Compound, Case, Functional, Remark, Result
reaction Cu(iPr-amd)* → Cu* + iPr-amd* on Al-terminated θ-CuAl2(001) precovered with 2.7 CH3CH(CH2)CH3 per nm², "1.83 nm² cell, iPr-amd: N,N'-diisopropylacetamidinate", harmonic transition-state theory on r2SCAN+rVV10//rev-vdW-DF2, "the same calculation in rev-vdW-DF2 missed its lab check on clean surfaces' barriers; the surface itself rearranges; the layer rearranges into a lower form than its reference; counts from the reactant's rearranged layer; the search may have missed a lower arrangement of the layer; may be too fast, as any rise to the separated fragments isn't counted", log10 of the forward rate constant in s⁻¹ (200 °C) 3.2; log10 of the forward rate constant in s⁻¹ (300 °C) 4.8; log10 of the forward rate constant in s⁻¹ (400 °C) 5.9
the reaction Ru(CH2CHCHCH2)(CO)3* + O* → Ru(CH2CHCHCH2)(CO)2* + CO2* on Ru(0001) precovered with 10.1 O per nm², 1.59 nm² cell, harmonic transition-state theory on rev-vdW-DF2, "this method missed its lab check on clean surfaces' barriers; a ligand is bound by another atom than usual; the barrier may be too high, as the path starts above the reactants' lowest state; the barrier may be too low, as DFT didn't follow the whole path; a lower path may have been missed; may be too fast, as any rise to the separated fragments isn't counted", "log10 of the forward rate constant in s⁻¹ (200 °C, per site at unit coverages) -5.8; log10 of the forward rate constant in s⁻¹ (300 °C, per site at unit coverages) -2.0; log10 of the forward rate constant in s⁻¹ (400 °C, per site at unit coverages) 0.6"
"C2H4* → CH2CH* + H* step on the (001) face of Al/Cu-terminated η2-CuAl, indexed with b < c < a", -, harmonic transition-state theory on optB88-vdW//rev-vdW-DF2, the same calculation in rev-vdW-DF2 missed its lab check on barriers, "log10 of the forward rate constant in s⁻¹ (200 °C) 0.5; log10 of the forward rate constant in s⁻¹ (300 °C) 2.7; log10 of the forward rate constant in s⁻¹ (400 °C) 4.3; log10 of the backward rate constant in s⁻¹ (300 °C, per site at unit coverages) 8.0; log10 of the reaction probability per collision from the gas (300 °C) -1.5"
breakdown of Ni(CO)3 already adsorbed on nickel (111) into Ni(CO)2* and CO*, -, harmonic transition-state theory on rev-vdW-DF2, this method missed its lab check on barriers; no saddle was found on the path, log10 of the forward rate constant in s⁻¹ (200 °C) 13.0; log10 of the forward rate constant in s⁻¹ (300 °C) 13.1; log10 of the forward rate constant in s⁻¹ (400 °C) 13.1
Mo(acac)3* → Mo(acac)2* + acac* on C2H5-modified Mo(110) (C2H5 coverage 3.4 nm⁻²), "1.75 nm² cell, acac: acetylacetonate", harmonic transition-state theory on RPBE//rev-vdW-DF2, "may be too fast, as any rise to the separated fragments isn't counted; the reactant is unbound in this method, so this means little", log10 of the forward rate constant in s⁻¹ (200 °C) 13.0; log10 of the forward rate constant in s⁻¹ (300 °C) 13.1; log10 of the forward rate constant in s⁻¹ (400 °C) 13.1
the reaction Rh(chd)* → Rh* + chd* on Rh(100), "chd: 1,3-cyclohexadiene", harmonic transition-state theory on optB88-vdW//rev-vdW-DF2, "the same calculation in rev-vdW-DF2 missed its lab check on barriers; the barrier may be far too high, as the path may not begin at the reactant's lowest pose; DFT didn't follow the whole path", "log10 of the forward rate constant in s⁻¹ (200 °C) -3.8; log10 of the forward rate constant in s⁻¹ (300 °C) -0.7; log10 of the forward rate constant in s⁻¹ (400 °C) 1.4; log10 of the backward rate constant in s⁻¹ (300 °C, per site at unit coverages) -1.8"
reaction Co(CO)4* → Co(CO)3* + CO* on Si-terminated CoSi2(111) whose surface already holds 2.7 N(CH3)2 per nm², 1.12 nm² of surface per periodic cell, harmonic transition-state theory on optB88-vdW//rev-vdW-DF2, "the same calculation in rev-vdW-DF2 missed its lab check on clean surfaces' barriers; may be too fast, as any rise to the separated fragments isn't counted", "log10 of the forward rate constant in s⁻¹ (200 °C) 8.4; log10 of the forward rate constant in s⁻¹ (300 °C) 9.2; log10 of the forward rate constant in s⁻¹ (400 °C) 9.7; log10 of the reaction probability per collision from the gas (300 °C, if the layer doesn't block it) 0.0"
the reaction MoF5* → MoF4* + F* on Si-terminated Mo3Si(110) precovered with 17.7 Si per nm², 1.35 nm² cell, harmonic transition-state theory on rev-vdW-DF2, "this method missed its lab check on clean surfaces' barriers; the surface itself rearranges; the barrier may be too high, as the path starts above the reactants' lowest state; the search may have missed a lower arrangement of the layer; the barrier may be too low, as DFT didn't follow the whole path", "log10 of the forward rate constant in s⁻¹ (200 °C) 8.7; log10 of the forward rate constant in s⁻¹ (300 °C) 9.5; log10 of the forward rate constant in s⁻¹ (400 °C) 10.0; log10 of the backward rate constant in s⁻¹ (300 °C, per site at unit coverages) 3.6"
reaction Ru(chd)* → Ru(cyclo[CH2CHCHCHCHCH])* + H* on Al/Ru-terminated RuAl(110), "chd: 1,3-cyclohexadiene", harmonic transition-state theory on rev-vdW-DF2, "this method missed its lab check on barriers; the barrier may be too low, as DFT didn't follow the whole path", log10 of the forward rate constant in s⁻¹ (200 °C) 9.7; log10 of the forward rate constant in s⁻¹ (300 °C) 10.3; log10 of the forward rate constant in s⁻¹ (400 °C) 10.7
reaction Ni(dmap)2* → Ni(dmap)* + dmap* on Ni/Si-terminated NiSi(111), dmap: 1-dimethylamino-2-propoxide, harmonic transition-state theory on r2SCAN+rVV10//rev-vdW-DF2, the same calculation in rev-vdW-DF2 missed its lab check on barriers, "log10 of the forward rate constant in s⁻¹ (200 °C) 8.4; log10 of the forward rate constant in s⁻¹ (300 °C) 9.1; log10 of the backward rate constant in s⁻¹ (300 °C, per site at unit coverages) -0.1"
"WCl5* → WCl4* + Cl* on H-precovered, Si-terminated tetragonal WSi2(112) (7.2 H/nm²)", 1.24 nm² of surface per periodic cell, harmonic transition-state theory on r2SCAN+rVV10//rev-vdW-DF2, "the same calculation in rev-vdW-DF2 missed its lab check on clean surfaces' barriers; the layer rearranges into a higher form than its reference, and a lower one may exist; the surface itself rearranges; may be too fast, as any rise to the separated fragments isn't counted", log10 of the forward rate constant in s⁻¹ (200 °C) 4.3; log10 of the forward rate constant in s⁻¹ (300 °C) 5.7; log10 of the forward rate constant in s⁻¹ (400 °C) 6.6
the reaction CH3CH(CH3)NCH2* → CH3CH(CH3)NCH* + H* on Al-terminated NiAl(100), -, harmonic transition-state theory on optB88-vdW//rev-vdW-DF2, the same calculation in rev-vdW-DF2 missed its lab check on barriers, "log10 of the forward rate constant in s⁻¹ (200 °C) 7.6; log10 of the forward rate constant in s⁻¹ (300 °C) 8.6; log10 of the forward rate constant in s⁻¹ (400 °C) 9.3; log10 of the backward rate constant in s⁻¹ (300 °C, per site at unit coverages) 4.0; log10 of the reaction probability per collision from the gas (300 °C) 0.0"
breakdown of CHC(O)CC(CH)O already adsorbed on iridium (100) into CHC(O)CCO* and CH*, -, harmonic transition-state theory on r2SCAN+rVV10//rev-vdW-DF2, the same calculation in rev-vdW-DF2 missed its lab check on barriers, "log10 of the forward rate constant in s⁻¹ (200 °C) 5.1; log10 of the forward rate constant in s⁻¹ (300 °C) 6.6; log10 of the forward rate constant in s⁻¹ (400 °C) 7.6; log10 of the backward rate constant in s⁻¹ (300 °C, per site at unit coverages) 3.3"
decomposition of SiHCl3* to SiCl3* + H* over silicon-terminated NbSi2(10-12) with preadsorbed fluorine (16.3 atoms/nm²), 1.53 nm² of surface per periodic cell, harmonic transition-state theory on optB88-vdW//rev-vdW-DF2, "the same calculation in rev-vdW-DF2 missed its lab check on clean surfaces' barriers; the surface itself rearranges; the layer has a lower arrangement that the search missed; the barrier may be too high, as the path starts above the reactants' lowest state; the layer rearranges into a higher form than its reference, and a lower one may exist; may include a further rebuilding of the surface; may be too fast, as any rise to the separated fragments isn't counted", log10 of the forward rate constant in s⁻¹ (200 °C) -25.6; log10 of the forward rate constant in s⁻¹ (300 °C) -19.1; log10 of the forward rate constant in s⁻¹ (400 °C) -14.5
reaction TiCpCl3* → TiCl3* + (Cp)* on Al-terminated γ-TiAl(110) precovered with 3.7 CH3CH(CH2)CH3 per nm², 1.37 nm² of surface per periodic cell, harmonic transition-state theory on rev-vdW-DF2, "this method missed its lab check on clean surfaces' barriers; the surface itself rearranges; the layer rearranges into a higher form than its reference, and a lower one may exist; may include a further rebuilding of the surface; no saddle, and the path may rise further; may be too fast, as any rise to the separated fragments isn't counted", "log10 of the forward rate constant in s⁻¹ (200 °C) -5.3; log10 of the forward rate constant in s⁻¹ (300 °C) -2.3; log10 of the forward rate constant in s⁻¹ (400 °C) -0.2; log10 of the reaction probability per collision from the gas (300 °C, if the layer doesn't block it) -15.4"
fragmentation of adsorbed CH2CCH into CH2C and CH adspecies on Al-terminated Ni2Al3(10-11), -, harmonic transition-state theory on optB88-vdW//rev-vdW-DF2, the same calculation in rev-vdW-DF2 missed its lab check on barriers; a much lower path may exist, "log10 of the forward rate constant in s⁻¹ (200 °C) -7.4; log10 of the forward rate constant in s⁻¹ (300 °C) -3.8; log10 of the forward rate constant in s⁻¹ (400 °C) -1.3; log10 of the backward rate constant in s⁻¹ (300 °C, per site at unit coverages) -11.4"
breakdown of W(CH2)(CH3)5 already adsorbed on tungsten (110) into W(CH3)5* and CH2*, -, harmonic transition-state theory on RPBE//rev-vdW-DF2, -, log10 of the forward rate constant in s⁻¹ (200 °C) 12.3; log10 of the forward rate constant in s⁻¹ (300 °C) 12.4; log10 of the forward rate constant in s⁻¹ (400 °C) 12.5
CH3CHC_ad → CH2CHC_ad + H_ad on the (010) facet of ScSi terminated by both Sc and Si (axis lengths c < a < b), -, harmonic transition-state theory on optB88-vdW//rev-vdW-DF2, the same calculation in rev-vdW-DF2 missed its lab check on barriers, "log10 of the forward rate constant in s⁻¹ (200 °C) 5.2; log10 of the forward rate constant in s⁻¹ (300 °C) 6.6; log10 of the forward rate constant in s⁻¹ (400 °C) 7.6; log10 of the backward rate constant in s⁻¹ (300 °C, per site at unit coverages) 4.9"
decomposition of adsorbed Mo(NH2)(PF3) to adsorbed Mo(NH2) and PF3 over the Mo/N-terminated (001) surface of β-Mo2N, -, harmonic transition-state theory on RPBE//rev-vdW-DF2, further bonds break past the saddle, "log10 of the forward rate constant in s⁻¹ (200 °C) 6.0; log10 of the forward rate constant in s⁻¹ (300 °C) 7.0; log10 of the forward rate constant in s⁻¹ (400 °C) 7.8; log10 of the backward rate constant in s⁻¹ (300 °C, per site at unit coverages) 12.0"
reaction Pt(PF3)2* → Pt(PF3)* + PF3* on Si-terminated PtSi(011) (axes b < a < c) precovered with 10.1 Si per nm², 1.58 nm² of surface per periodic cell, harmonic transition-state theory on rev-vdW-DF2, this method missed its lab check on clean surfaces' barriers, "log10 of the forward rate constant in s⁻¹ (200 °C) 8.4; log10 of the forward rate constant in s⁻¹ (300 °C) 9.3; log10 of the forward rate constant in s⁻¹ (400 °C) 9.9; log10 of the backward rate constant in s⁻¹ (300 °C, per site at unit coverages) 9.8"
dissociation of adsorbed SiClF2 into adsorbed SiF2 and Cl on the Si/Ti-terminated Ti5Si3(0001) surface, -, harmonic transition-state theory on optB88-vdW//rev-vdW-DF2, the same calculation in rev-vdW-DF2 missed its lab check on barriers; the program warned about an electronic state, "log10 of the forward rate constant in s⁻¹ (200 °C) 3.6; log10 of the forward rate constant in s⁻¹ (300 °C) 5.2; log10 of the forward rate constant in s⁻¹ (400 °C) 6.3; log10 of the backward rate constant in s⁻¹ (300 °C, per site at unit coverages) -5.5"
elementary step *MoOCl → *MoCl + *O on tetragonal-phase MoSi2(110) with mixed Mo/Si termination, -, harmonic transition-state theory on RPBE//rev-vdW-DF2, the saddle has no imaginary mode on a rigid slab, "log10 of the forward rate constant in s⁻¹ (200 °C) -2.3; log10 of the forward rate constant in s⁻¹ (300 °C) 0.4; log10 of the forward rate constant in s⁻¹ (400 °C) 2.2; log10 of the backward rate constant in s⁻¹ (300 °C, per site at unit coverages) 5.0"
the reaction AlFI3* → AlI3* + F* on Al-terminated D023-ZrAl3(110), -, harmonic transition-state theory on rev-vdW-DF2, this method missed its lab check on barriers; DFT didn't follow the whole path, "log10 of the forward rate constant in s⁻¹ (200 °C) 5.8; log10 of the forward rate constant in s⁻¹ (300 °C) 7.0; log10 of the forward rate constant in s⁻¹ (400 °C) 7.9; log10 of the backward rate constant in s⁻¹ (300 °C, per site at unit coverages) 0.0"
the reaction HfH(NH2)F* → Hf(NH2)F* + H* on Hf/N-terminated HfN(100), -, harmonic transition-state theory on optB88-vdW//rev-vdW-DF2, the same calculation in rev-vdW-DF2 missed its lab check on barriers, "log10 of the forward rate constant in s⁻¹ (200 °C) 6.7; log10 of the forward rate constant in s⁻¹ (300 °C) 7.9; log10 of the forward rate constant in s⁻¹ (400 °C) 8.7; log10 of the backward rate constant in s⁻¹ (300 °C, per site at unit coverages) 9.5"
formation of Si(CH3)2(OC(CH3)(CHC(CH3)(O)))* and CH3* from Si(CH3)3(OC(CH3)(CHC(CH3)(O)))* on the Pt(111) slab, -, harmonic transition-state theory on r2SCAN+rVV10//rev-vdW-DF2, the same calculation in rev-vdW-DF2 missed its lab check on barriers, "log10 of the forward rate constant in s⁻¹ (200 °C) 1.0; log10 of the forward rate constant in s⁻¹ (300 °C) 2.8; log10 of the forward rate constant in s⁻¹ (400 °C) 4.0; log10 of the backward rate constant in s⁻¹ (300 °C, per site at unit coverages) -8.3; log10 of the reaction probability per collision from the gas (300 °C) 0.0"